Calculated properties

## Zn<sub>5</sub>S<sub>2</sub>Te<sub>3</sub> (11-20) (space group R3m), film thickness 6.1 Å
r2SCAN meta-GGA results
electron affinity (EA): 3.52 eV

## HfSn<sub>3</sub>S<sub>4</sub>Se<sub>2</sub>Te<sub>2</sub>, isolated sheet
DFT (PBE) results
N(E) within ~0.4 eV of E<sub>F</sub>: 0.253 states/eV per atom
ΔE<sub>mix</sub> vs. isostructural 2D Sn<sub>2</sub>S<sub>2</sub>SeTe and 2D Hf<sub>2</sub>S<sub>2</sub>SeTe: 14.62 meV atom⁻¹